DFT results

1. SiCH3 adsorbed on Al/Cu-terminated θ-CuAl2(101): rev-vdW-DF2 closest Si(ads)–Cu(surf) contact 2.42 angstrom, closest Si(ads)–Al(surf) contact 2.57 angstrom, intramolecular C–H bond length of the adsorbed species 1.10 angstrom, intramolecular C–Si bond length of the adsorbed species 1.91 angstrom